Hf2TiS6 (C2/m), neutral S vacancy (next to 1 Hf and 2 Ti), 27-atom cell | r2SCAN+D3(BJ) | net spin moment of the cell 1.998 μB | largest spin moment on one atom 0.619 μB